Computed values

| compound | space group | system | functional | result |
|---|---|---|---|---|
| Nb3Te4 | P63/m, no. 176 | molybdenum dopant on a niobium site (MoNb), on 1 of 12 sublattice sites | PBEsol | density of states within about 0.4 eV of the Fermi energy 0.411 states/eV per atom |
| LaAt3 | Cmcm | sheet, 2 layers | r²SCAN+D4 | effective mass of electrons 1.33 m_e |
| Mg2TaN3 | Cmc21, no. 36 | (100) slab, film 10.1 angstroms in thickness | TASK | EA 0.67 eV |
| cubic perovskite KTaO3 | - | sulfur dopant on an oxygen site (SO), on 1 of 24 sublattice sites | MACE-MPA-0 (machine-learned potential) | substitution energy E_sub 4.49 eV |
| Rh5Cu | P4/mmm, no. 123 | (101) slab, film 5.2 angstroms in thickness | r²SCAN | density of states within about 0.2 eV of the Fermi energy 1.712 states/eV per atom |
| anti-K2NiF4-type K4OBr2 | - | (100) slab, film 7.7 angstroms in thickness | HSEsol+SOC | EA 1.45 eV |
| VW3CN3 | P3m1, no. 156 | (11-20) slab, film 5.7 angstroms in thickness | PET-MAD-S 1.6 (machine-learned potential) | surface formation energy 2.72 J/m² |
| Hf2TiN | Immm, no. 71 | - | r²SCAN | density of states within about 0.4 eV of the Fermi energy 0.559 states/eV per atom |